Simulation summary

Formula; System; Theory; Remark; Rhodium 3d5/2 electron binding energy below the Fermi level after calibration against a single experimental peak [eV]; XPS chemical shift of Rh 3d5/2 from the substrate component [eV]
adsorbate-free Rh (111) facet; "surface Rh atom (bonded to 9 Rh, and to Ti of the adsorbate; level with the adsorbate-free surface's top heavy atom) beside intact adsorbed TiF4, at a coverage of 1.01/nm²"; RPBE ΔSCF on r²SCAN+rVV10 geometries; its lab check passed, but had no case like this; 306.95; -0.27